DFT results

We ran a mean-field microkinetic model on RPBE//rev-vdW-DF2 (worse than guessing on published processes) on thermal ALD of Ir on Ir(211) from Ir(CH2CHCH2)(CO)3, then CH3OH (doses: 10 Pa for 2 s then 100 Pa for 10 s, with 5 s purges) (remark: this model missed its lab check; every site acts as a step edge in the model; the precursor already loosens a ligand as it lands; the model has no sink for the precursor's carbon, so any that stays limits growth; no growth of Ir, with solid C favoured; that may be false, as this functional puts deposition too far uphill) and found that its net Ir gain per ALD cycle at a substrate temperature of 300 °C is 0.076 atoms/nm² and its net Ir gain per ALD cycle at a substrate temperature of 400 °C is 0.077 atoms/nm².
We ran a mean-field microkinetic model on rev-vdW-DF2 (worse than guessing on published processes) on thermal ALD of IrSi on Si-terminated IrSi(011) (axes b < a < c) from IrCl3, then SiH3N(CH3)2 (doses: 10 Pa for 2 s then 100 Pa for 10 s, with 5 s purges) (remark: this model missed its lab check; growth from the precursor alone may be false; some by-products' volatility is assumed; saturation is unsure, as dense layers rebuild the surface; self-limited growth, off the film's composition; not yet steady; growth may be false, as a reactant would probably just condense) and found that its net Ir gain per ALD cycle at a substrate temperature of 100 °C is 0.57 atoms/nm² and its net Si gain per ALD cycle at a substrate temperature of 100 °C is 0.00 atoms/nm².